Simulation summary

[PET-MAD, by classical dynamics at 300 K] LaThN2 in I4_1/amd, temperature: 2400: coefficient of linear thermal expansion (CLTE) at 300 K from MD simulations using a universal machine-learning potential = 10.2 ppm/K